DFT results

Calculations on a neutral H interstitial in NiAgCu2 (I4/mmm) (32-atom cell) with rev-vdW-DF2 yield an average DOS within approximately ±0.4 eV of the Fermi level of 0.550 states/eV per atom.

Calculations on Al substituting for Sn in MoSn2 (I4/mcm) (1 in 16) with GGA-PBEsol yield an energy of substitution of 0.30 eV.

With HSE06, we obtain for InGa7P6As2 (Cm) an a of 25.85 Å, a lattice constant b of 3.940 Å, a lattice constant c of 6.828 Å and an interaxial angle β in the conventional cell of 95.08 °.

With PET-OMat-S (machine-learned potential), we obtain for Zr_Nb in 1T-niobium ditelluride (1 in 9) (remark: doubtful: it includes the strain energy of another functional's geometry) an energy of substitution of -1.20 eV.

With r²SCAN, we obtain for Cu_Cr in Cr2B (dichromium boride) (No. 140) (1 in 16) an energy of substitution of 1.24 eV.

Calculations on Vac_In^× (site 2 of 2) in Ag15In4Sn (No. 123) (40-atom cell, from the pure elements) with r2SCAN+rVV10 yield an energy of formation of 1.00 eV.

Calculations on the (10-10) surface of VAu3 (No. 194) (9.9 Å film) with LDA (remark: not the ground state) yield a magnetic moment per atom of 0.61 μ_B/atom.

With r2SCANh, we obtain for W substituting for Cr in K2Cr2O7 (C2/c) (1 in 8) a calculated max. energy gap near E_F of 3.937 eV and a calculated HOMO-LUMO energy gap ΔE_HL of 3.937 eV.

With r²SCAN, we obtain for ScCu5Ga7 (C2) an average DOS within approximately ±0.4 eV of the Fermi level of 0.251 states/eV per atom.

With r²SCAN, we obtain for SnC (tin carbide) (No. 10) an average DOS within approximately ±0.4 eV of the Fermi level of 0.064 states/eV per atom.

With r²SCAN, we obtain for Mg3HfPd4 (No. 139) an average DOS within approximately ±0.4 eV of the Fermi level of 0.502 states/eV per atom.

Calculations on Bi substituting for Sc (14-fold site) in Sc3GeN (Cmcm) (1 in 18) with HSE06 yield an average DOS within approximately ±0.4 eV of the Fermi level of 0.424 states/eV per atom.

Calculations on ZrPtS2Se2 (No. 164) with rVV10 (remark: doubtful: the average over energy may be far from the value at the Fermi level itself, and can even change the other way) yield an average DOS within approximately ±0.4 eV of the Fermi level of 0.234 states/eV per atom.

Calculations on the (11-20) surface of MgCd3ZnTe5 (No. 160) (4.5 Å film) with LDA yield an electron affinity of 3.30 eV.

Calculations on the (11-20) surface of NiAl (P3m1) (4.1 Å film) with r²SCAN (remark: doubtful: it includes the strain energy of another functional's geometry) yield a surface energy per unit area of 1.83 J/m2.

Calculations on Y3Ru2Au (No. 123) with SevenNet-l3i5 (machine-learned potential) yield an atomic volume of 21.3 Å³/atom.

Calculations on the (111) surface of Ta2Co6B (No. 225) (16.9 Å film) with SOGGA yield a calculated energy band gap of 0.00 eV.

With PET-OMat-S (machine-learned potential), we obtain for Cl_Se in Cd2HgSeTe2 (No. 36) (1 in 6) an energy of substitution of -0.66 eV.

With r2SCAN+rVV10, we obtain for Vac_Br^× in Rb2NaRhBr6 (No. 164) (30-atom cell) a calculated max. energy gap near E_F of 1.185 eV and a calculated HOMO-LUMO energy gap ΔE_HL of 1.185 eV.

Calculations on a sheet of YFBr2 (No. 71) (2 layers) with rev-vdW-DF2 yield an electron affinity of 4.02 eV.

With BEEF-vdW, we obtain for Sn6S2SeTe3 (No. 12) a calculated energy band gap of 0.00 eV.

Calculations on the (110) surface of BaPdZnSb2 (No. 129) (4.8 Å film) with r²SCAN yield a vacuum work function of 3.48 eV.

With SCAN, we obtain for Ti6Pt7Al16 (No. 225) an average DOS within approximately ±0.4 eV of the Fermi level of 0.298 states/eV per atom.

With rVV10, we obtain for Li2PdI6 (No. 162) (remark: without LO-TO splitting) an ω_max(Γ) of 243 cm-1.